Simulation summary

According to CCSD(T)//ωB97X-D3(BJ), gaseous IrF2(OH) (name: difluoro(hydroxo)iridium) (remark: not checked against measurements) has a vertical ionization energy of 10.50 eV, an adiabatic ionization energy of 9.82 eV, a vertical electron affinity of 2.19 eV, an adiabatic electron affinity of 2.64 eV and an anion vertical detachment energy of 3.02 eV. At the r²SCAN ΔSCF on r²SCAN+rVV10 geometries level, an O atom (bonded to C and Al, and to Si of the surface) of intact adsorbed AlMe2(OiPr) on a-SiO2 (4.1 Si-CH3/nm²) (coverage = 0.69/nm2) (remark: not checked against measurements; one small patch, and a learned potential made the glass) shows a core-level O 1s binding-energy shift (relative to O bonded to C and Al in gaseous AlMe2(OiPr)) of 1.16 eV, an initial-state part of the O 1s shift (relative to O bonded to C and Al in gaseous AlMe2(OiPr)) of 2.03 eV and a final-state (screening) part of the O 1s shift (relative to O bonded to C and Al in gaseous AlMe2(OiPr)) of -0.87 eV. According to r²SCAN, Hf4CuSi4 [C2/m] (r2SCAN-relaxed structure, b < c < a) has a product ρλ of resistivity and mean free path (constant mean free path, from the conductivity's mean over directions) of 21.3 ×10⁻¹⁶ Ω m². According to PBE0-D3(BJ)//ωB97X-D3(BJ), the gas-phase dissociative electron attachment e⁻ + In(EtCp)Me2 → In(EtCp)Me + CH3⁻ (remark: not checked against measurements) has a thermochemical threshold energy at 0 K of 2.52 eV.